Simulation summary

We ran r2SCAN on In on P's site in zinc-blende InP in F-43m (net spin 1 μB at charge -1 and 0 μB at charge -2) (remark: one charge would lose its carrier to a band; this method missed its lab check) and found that its transition level above valence band (-1/-2) is 1.07 eV and its transition level below conduction band (-1/-2) is -0.04 eV.

We ran HSE06 on the point defect Ta_Al in ordered Ga0.875Al0.125As in F-43m (atomically ordered alloy) (remark: spin-orbit coupling matters here, and is left out; less sure for a partly filled d or f shell; a charge may not be stable) and found that its transition level above valence band (+2/+1) is 0.16 eV and its transition level below conduction band (+2/+1) is 1.32 eV.

We ran r2SCAN on Si on Al's site next to a vacancy of Al in wurtzite AlN in P63mc (net spin 2 μB at charge 0 and 1 μB at charge -1) (remark: this method missed its lab check) and found that its transition level above valence band (0/-1) is 1.54 eV and its transition level below conduction band (0/-1) is 3.37 eV.

We ran HSE06 on the point defect F_i in ordered In0.25Al0.75As in P-43m (atomically ordered alloy) (remark: a lower state may be missing; this method missed its lab check) and found that its transition level above valence band (+1/-1) is 0.30 eV and its transition level below conduction band (+1/-1) is 1.85 eV.

When the point defect Re_Al in ordered AlSb0.125As0.875 in F-43m (ordered alloy, 16e site, first shell of 3 As and 1 Sb atoms, mean neighbour distance 2.49 Å) is calculated with G₀W₀@r²SCAN + r²SCAN relaxation energies (remark: spin-orbit coupling matters here, and is left out; less sure for a partly filled d or f shell; not converged with the cell's size; not checked against measurements), the transition level above valence band (+1/0) is 0.85 eV.

We ran r2SCAN on a nearest-neighbor H_i–Fe_Ga pair in beta-gallium sesquioxide (lowest-energy structure taken separately for each charge) (remark: the pair may not be bound; not checked against measurements) and found that its transition level above valence band (+2/+1) is 0.16 eV, its pressure coefficient of the transition level's height above the valence band (+2/+1) is 13 meV/GPa and its pressure coefficient of the transition level's depth below the conduction band (+2/+1) is 32 meV/GPa.

When a nearest-neighbor V_O–Al_Ge pair in rutile germanium(IV) oxide in P42/mnm (lowest-energy structure taken separately for each charge) is calculated with DD-r²SCAN (remark: its two charges lie on unlike sites or axes; not checked against measurements), the transition level above valence band (+1/-1) is 3.63 eV, the pressure coefficient of the transition level's height above the valence band (+1/-1) is 0 meV/GPa and the pressure coefficient of the transition level's depth below the conduction band (+1/-1) is 52 meV/GPa.

When a nearest-neighbor H_i–Al_Zr pair in ordered Hf0.5Zr0.5O2 in Pc (spin magnetic moments of 0 and 1 μB in charge states 0 and -1, respectively) is calculated with HSE06 (remark: one charge is never the lowest (negative U)), the transition level above valence band (0/-1) is 5.38 eV and the transition level below conduction band (0/-1) is 0.24 eV.

We ran r2SCAN on Cl on C's site next to interstitial H in 4H-SiC in P63mc (on the quasi-cubic site of C, net spin 1 μB at charge +1 and 0 μB at charge 0, in a metastable form at charge 0) (remark: depends on the cell's size; this method missed its lab check) and found that its transition level above valence band (+1/0) is 2.28 eV and its transition level below conduction band (+1/0) is 0.33 eV.

When tungsten interstitial in hydrogenated silicon nitride glass (SiN:H), 20 at.% hydrogen (average of the lowest-energy sites of the cells) is calculated with r²SCAN+rVV10 on r²SCAN geometries (remark: not checked against measurements; the glass is a bond-switching model; the guest binds to a flaw of the glass in some cells; inside a band), the transition level above valence band (+4/+2) is -0.06 eV.

When a nearest-neighbor H_i–Mg_Si pair in β-trisilicon tetranitride (spin magnetic moments of 1 and 0 μB in charge states -2 and -3, respectively) is calculated with HSE06 (remark: one charge is never the lowest (negative U); it has rearranged away from the named sites; the pair isn't bound at some charges), the transition level above valence band (-2/-3) is 3.57 eV and the transition level below conduction band (-2/-3) is 2.20 eV.

We ran HSE06 on a nearest-neighbor Zn_Si–Ge_Si pair in elemental silicon (spin magnetic moments of 1 and 0 μB in charge states -1 and -2, respectively) and found that its transition level above valence band (-1/-2) is 0.68 eV and its transition level below conduction band (-1/-2) is 0.45 eV.

We ran HISS on the point defect Te_O in corundum (aluminum(III) oxide) (total magnetic moment 1 μB for q = +5 and 0 μB for q = +4, metastable configuration at q = +4) (remark: it has rearranged away from the named sites; an unsure charge correction; this method missed its lab check) and found that its transition level above valence band (+5/+4) is 2.47 eV and its transition level below conduction band (+5/+4) is 6.98 eV.

We ran DD-r²SCAN on S on P's site next to a vacancy of Ga in zinc-blende GaP in F-43m (in its lowest form at each charge) (remark: the spin is unsure; not checked against measurements) and found that its transition level above valence band (0/-1) is 0.60 eV, its pressure coefficient of the transition level's height above the valence band (0/-1) is -10 meV/GPa and its pressure coefficient of the transition level's depth below the conduction band (0/-1) is -8 meV/GPa.

We ran r2SCAN on an extra Y atom in organosilicate glass (SiCOH) with one methyl group to three Si (average of the lowest-energy sites of the cells) (remark: not checked against measurements; the glass is a bond-switching model) and found that its transition level above valence band (+2/+1) is 1.78 eV and its transition level above valence band (+1/0) is 4.60 eV.

We ran HSE06 on a nearest-neighbor N_i–Sc_Ga pair in gallium mononitride (lowest-energy structure taken separately for each charge) (remark: not checked against measurements) and found that its transition level above valence band (0/-1) is 2.39 eV, its pressure coefficient of the transition level's height above the valence band (0/-1) is 4 meV/GPa and its pressure coefficient of the transition level's depth below the conduction band (0/-1) is 34 meV/GPa.

We ran r²SCAN+rVV10 on r²SCAN geometries on an extra Ta atom in amorphous Si3N4 (mean over cells' lowest sites) (remark: not checked against measurements; a learned potential made the glass; the guest binds to a flaw of the glass in some cells) and found that its transition level above valence band (+3/+2) is 0.61 eV and its transition level above valence band (+2/+1) is 0.98 eV.

We ran r²SCAN+rVV10 with HSE06 band edges + a hydrogenic model with r²SCAN's band mass on the point defect Ag_i in ordered AlSb0.75As0.25 in P-43m (atomically ordered alloy) (remark: a lower state may be missing; spin-orbit coupling matters here, and is left out; less sure for a partly filled d or f shell) and found that its transition level above valence band (+1/0) is 1.40 eV and its transition level below conduction band (+1/0) is 0.02 eV.

We ran PBEsol on r²SCAN geometries on Co interstitial in a-SrTiO3 (average of the lowest-energy sites of the cells) (remark: not checked against measurements; a learned potential made the glass) and found that its transition level above valence band (+3/+2) is 0.93 eV, its transition level above valence band (+2/+1) is 1.88 eV and its transition level above valence band (+1/0) is 2.39 eV.

We ran HSE06 on r²SCAN geometries on Rh interstitial in a-La2Si2O7 (average of the lowest-energy sites of the cells) (remark: not checked against measurements; a learned potential made the glass) and found that its transition level above valence band (+3/+2) is 1.87 eV, its transition level above valence band (+2/+1) is 2.57 eV, its transition level above valence band (+1/0) is 3.60 eV and its transition level above valence band (0/-1) is 4.05 eV.

When the point defect F_P in ordered Ga0.25Al0.75P in P-43m (atomically ordered alloy) is calculated with G₀W₀@r²SCAN + r²SCAN relaxation energies (remark: not converged with the cell's size; not checked against measurements), the transition level above valence band (+2/0) is 1.21 eV.

When the point defect Nb_Zn in zinc telluride is calculated with DD-RSH-CAM (remark: spin-orbit coupling matters here, and is left out; less sure for a partly filled d or f shell), the transition level above valence band (+1/0) is 1.57 eV, the transition level below conduction band (+1/0) is 1.23 eV, the transition level above valence band (0/-2) is 2.50 eV and the transition level below conduction band (0/-2) is 0.31 eV.

We ran r2SCAN on a nearest-neighbor O_C–Be_C pair in carbon in Fd-3m (lowest-energy structure taken separately for each charge) and found that its transition level above valence band (-1/-2) is 4.06 eV, its pressure coefficient of the transition level's height above the valence band (-1/-2) is 4 meV/GPa and its pressure coefficient of the transition level's depth below the conduction band (-1/-2) is 1 meV/GPa.

When a nearest-neighbor Cu_i–Lu_Hf pair in baddeleyite-type hafnium(IV) oxide (lowest-energy structure taken separately for each charge) is calculated with DD-r²SCAN (remark: not checked against measurements), the transition level above valence band (+1/0) is 3.32 eV, the pressure coefficient of the transition level's height above the valence band (+1/0) is -2 meV/GPa and the pressure coefficient of the transition level's depth below the conduction band (+1/0) is 10 meV/GPa.